Simulation summary

According to GGA-PBEsol, a single Ag adatom at a close-packed step of Ta(110) (remark: the same calculation in r2SCAN+rVV10 missed its lab check on metal adatoms) has an E_ads(step foot) relative to the gas-phase atom (negative = exothermic) of -3.629 eV.
At the RPBE level, a lone Cr adatom at a square-microfaceted A step on Al(111) (remark: the same calculation in r2SCAN+rVV10 missed its lab check on metal adatoms) shows an E_ads(step foot) relative to the gas-phase atom (negative = exothermic) of -2.632 eV.
According to GGA-PBEsol, a single Pd atom adsorbed at the B step edge (triangular microfacet) of Ti(0001) (remark: the same calculation in r2SCAN+rVV10 missed its lab check on metal adatoms) has an E_ads(step foot) relative to the gas-phase atom (negative = exothermic) of -5.655 eV.
According to r2SCAN+rVV10, a single W adatom at an A step (with a square microfacet) of Pd(111) (remark: this method missed its lab check on metal adatoms; the adatom is metastable, as it's lower once it enters or rearranges the surface; the slab's magnetism may be an artefact) has an E_ads(step foot) relative to the gas-phase atom (negative = exothermic) of -6.935 eV.
At the RPBE level, a single Al adatom at a close-packed step of fcc Co(100) (remark: the same calculation in r2SCAN+rVV10 missed its lab check on metal adatoms) shows an E_ads(step foot) relative to the gas-phase atom (negative = exothermic) of -4.007 eV.
At the r2SCAN+rVV10 level, a single Ru atom adsorbed at the B step edge (triangular microfacet) of Hf(0001) (remark: this method missed its lab check on metal adatoms; the adatom is metastable, as it's lower once it enters or rearranges the surface; the slab's magnetism may be an artefact) shows an E_ads(step foot) relative to the gas-phase atom (negative = exothermic) of -7.477 eV.